Simulation summary

formula, space group, case, functional, remark, result
NbRh₂Zn, I4/mmm, "neutral V(Rh) defect, simulation box of 32 atoms", DFT (PBEsol), -, N(E) within ~0.4 eV of E_F 0.468 states/eV per atom
RuPt, P4/nmm, "Ni substituting for Pt, 1 in 16", r2SCAN meta-GGA, -, N(E) within ~0.4 eV of E_F 0.901 states/eV per atom
CN₂Si₃W₆, P2, -, r²SCAN-L, -, N(E) within ~0.4 eV of E_F 0.442 states/eV per atom; excess enthalpy over a mechanical mixture of Pmm2 W₂SiN and Pmm2 W₂SiC -7.290 meV/atom
AuPd₈Sr₃, C2/m, "neutral V(Sr) defect (20-fold site), simulation box of 36 atoms", DFT (PBEsol), -, N(E) within ~0.4 eV of E_F 0.682 states/eV per atom
Fe₅MnNi, R3m, -, r2SCAN meta-GGA, -, N(E) within ~0.4 eV of E_F 0.804 states/eV per atom; spin polarisation in the vicinity of the Fermi level -59.58 %; maximum spin magnetic moment on a single atom 3.320 μ_B
inverse Heusler Mn2CoGe, F-43m, "Pb substituting for Co, 1 in 8", r2SCAN meta-GGA, doubtful: the cell isn't fully relaxed, N(E) within ~0.4 eV of E_F 0.567 states/eV per atom; spin polarisation in the vicinity of the Fermi level -20.86 %; M_tot per cell 59.39 μ_B; maximum spin magnetic moment on a single atom 3.881 μ_B
Ni₆PdW, P4/mmm, "Pt(Pd) defect, substitution level 1/4", HSE06 hybrid DFT, -, N(E) within ~0.4 eV of E_F 0.378 states/eV per atom
Co₃NiSi₂, Pmn2₁, "neutral Ni(Si) defect (next to 8 Co and 2 Ni), simulation box of 24 atoms", HSE06 hybrid DFT, -, N(E) within ~0.4 eV of E_F 0.215 states/eV per atom; spin polarisation in the vicinity of the Fermi level 6.76 %; M_tot per cell 17.82 μ_B; maximum spin magnetic moment on a single atom 1.784 μ_B
AuPd₃Sb₈, R3̄, -, r2SCAN meta-GGA, -, N(E) within ~0.4 eV of E_F 0.332 states/eV per atom
LiSnSr, P6̄m2, -, DFT (PBEsol), -, N(E) within ~0.4 eV of E_F 0.283 states/eV per atom
GeInN₂Zr₄, P6̄m2, "neutral Nᵢ defect, simulation box of 32 atoms", DFT (PBEsol), -, N(E) within ~0.4 eV of E_F 0.412 states/eV per atom
MoPd₆Zn, P4/mmm, -, DFT (PBEsol), -, N(E) within ~0.4 eV of E_F 0.630 states/eV per atom
MAX-phase AlNTi₂, -, "Pt(Al) defect, x_Pt = 12.5%", rMS-RPBEl, -, N(E) within ~0.4 eV of E_F 0.421 states/eV per atom
Al₂Au₃Ga, P2₁/m, "neutral Gaᵢ defect, simulation box of 24 atoms", HSEsol, -, N(E) within ~0.4 eV of E_F 0.184 states/eV per atom
InIrY₂, P4/mmm, "neutral V(Ir) defect, simulation box of 32 atoms", DFT (PBEsol), -, N(E) within ~0.4 eV of E_F 0.573 states/eV per atom
AgPt₂Se₄, I4₁/amd, "Ir(Pt) defect, substitution level 1/8", HISS, -, N(E) within ~0.4 eV of E_F 0.372 states/eV per atom
A15 Cr, -, "Mn(Cr) defect (14-fold site), substitution level 1/32", r2SCAN meta-GGA, -, N(E) within ~0.4 eV of E_F 0.753 states/eV per atom
NiSi, Pmmn, "Sb substituting for Si, 1 in 16", DFT (PBEsol), -, N(E) within ~0.4 eV of E_F 0.346 states/eV per atom
Bi₃S₄, R3̄m, -, HISS, -, N(E) within ~0.4 eV of E_F 0.284 states/eV per atom
PdTa, P4/nmm, -, optB88-vdW, -, N(E) within ~0.4 eV of E_F 0.638 states/eV per atom
Mo₄N₅Ta, Amm2, "neutral V(Mo) defect (site 4 of 4), simulation box of 50 atoms", r2SCAN meta-GGA, -, N(E) within ~0.4 eV of E_F 0.429 states/eV per atom
GaRu₃Sc₄, R3̄m, -, optB88-vdW, -, N(E) within ~0.4 eV of E_F 0.487 states/eV per atom
CuHfPd₂, Pmmn, -, r2SCAN meta-GGA, -, N(E) within ~0.4 eV of E_F 0.389 states/eV per atom
Ag₂Ti₃, I4/mmm, "neutral Ti(Ag) defect, simulation box of 25 atoms", optB88-vdW, -, N(E) within ~0.4 eV of E_F 1.220 states/eV per atom